Calculated properties

At the GFN1-xTB (tight binding) level, SnSiGe2 (R3m) (+1% biaxial strain in the (0001) plane) shows a cell volume per atom of 25.7 A^3/atom.
At the PBE0@PBE level, AlGa2PAs2 (I-4m2) (-0.75% uniaxial strain along [100]) shows a theoretical direct gap Eg,dir of 2.798 eV.